Calculated properties

- low-density a-InGaZnO<sub>4</sub> (ρ = 5.24 g/cm³), O atom (bonded to 2 In and 1 Zn; 3.71 Å from the defect) at an O vacancy (charge 0; the missing O was bonded to 1 Ga and 2 Zn; nearest metals Ga at 1.4 Å, Zn at 1.6 Å, Zn at 2.4 Å, Zn at 3.2 Å and In at 3.5 Å): DFT-r2SCAN (remark: such values missed their lab check; a learned potential made the glass) ¹⁷O NMR quadrupolar coupling parameter C_Q 4.92 MHz, electric field gradient asymmetry parameter 0.41